* low-density a-InGaZnO4 model with ρ = 5.24 g·cm⁻³, O atom (bonded to 1 In, 1 Ga and 1 Zn; 3.36 Å from the defect) at an O vacancy (charge +2; the missing O was bonded to 2 Ga and 2 Zn; nearest metals Zn at 1.8 Å, Zn at 2.5 Å, Ga at 2.5 Å, Ga at 2.6 Å and Zn at 3.5 Å): LAK on r²SCAN geometries (remark: such values missed their lab check; a learned potential made the glass; includes a lasting rearrangement of the glass) quadrupole coupling C_Q of ¹⁷O 4.99 MHz